Calculated properties

1. amorphous SiO2 with 4.1 OH per nm², band of the antisymmetric Si-O stretch of O bonded to two Si (one mode per cell) at the reacting site after the step O-H* + SiMe3Cl → O-SiMe3* + HCl, 1.5 nm² cell: rev-vdW-DF2 (remark: one small patch, and a learned potential made the glass; the product may have lower forms) mean length of the bonds involved in the stretch 1.627 angstrom
2. lanthanum and tantalum co-doped ZrO2, antipolar orthorhombic phase (Pbca), at 6.25% and 6.25% of cation sites, respectively, 0 GPa, Zr28La2Ta2O64 quasirandom supercell, single configuration: r2SCAN+rVV10 (remark: not checked against measurements) smallest pseudocubic lattice constant 5.068 angstrom, bpc (apc ≤ bpc ≤ cpc) 5.115 angstrom, longest pseudocubic lattice parameter 5.275 angstrom
3. the reaction Mo(C6H6)(CO)* → Mo(C6H6)* + CO* on Mo(110): harmonic transition-state theory on r2SCAN+rVV10//rev-vdW-DF2 (remark: the same calculation in rev-vdW-DF2 missed its lab check on barriers; an earlier saddle may be higher) log10 of the reverse rate constant in s⁻¹ at 300 °C, per site at unit coverages 11.9
4. reaction Ru(tmm)(CO)3(g) + SiCl4(g) → Ru(s) + SiCl2(g) + 2 C2H2(g) + 3 CO(g) + 2 HCl(g), tmm: trimethylenemethane: r2SCAN+rVV10//rev-vdW-DF2 (remark: this method missed its lab check, putting depositions too far uphill) ΔE_rxn (electronic) 10.90 eV, ΔG at 200 °C with each gas at 1 bar 5.87 eV, ΔG at 300 °C with each gas at 1 bar 4.94 eV, ΔG at 400 °C with each gas at 1 bar 4.02 eV
5. GaN, Ga vacancy paired with interstitial F, lowest-energy configuration for each charge state: DD-r2SCAN (remark: not checked against measurements) lowest diagonal component of the elastic dipole tensor in its principal axes, for charge state -1 and a Fermi level at the valence band edge (positive if it swells the crystal) 6.2 eV, second-largest principal value of the elastic dipole tensor Pij at q = -1 with the Fermi level at the valence band edge (positive sign for expansion) 9.3 eV, P1 in the -1 charge state for EF = Ev (elastic dipole principal values ordered P1 ≥ P2 ≥ P3, positive for dilatation of the crystal) 13.1 eV
6. bare Si(001)-2×1 surface, reaction C2H4(g) → C2H4* (addition to dangling bonds; one C atom bonds to each site) at the two atoms of one dimer (bare Ge and bare Ge), 2.36 nm² supercell: r2SCAN+rVV10 difference in zero-point energy between the transition state and the adsorbed state -0.02 eV, zero-point vibrational energy (ZPVE) correction to the TS energy, relative to the separated reactants 0.05 eV, change in zero-point energy on adsorption, before reaction 0.07 eV, zero-point vibrational energy (ZPVE) correction to the reaction energy of the product relative to the separated reactants 0.10 eV
7. gas-phase dissociation SiMe2(nPr) → SiMe(nPr) + CH3: ωB97M-V//ωB97X-D3(BJ) (remark: not checked against measurements) energy required to break the bond at T = 0 K 2.56 eV
8. C2H2* → 2 CH* on C-precovered Ir(111) (3.9 C/nm²), supercell area of 1.03 nm²: r2SCAN+rVV10//rev-vdW-DF2 (remark: the same calculation in rev-vdW-DF2 missed its lab check on clean surfaces' barriers; the search may have missed a lower arrangement of the layer; the barrier may be far too high, as the top wasn't joined to the reactant; no saddle, as the path falls straight to the products) energy of the highest point on the proposed path relative to the adsorbed reactant 0.85 eV, maximum of the proposed path's energy profile (separately adsorbed products set to zero) 1.07 eV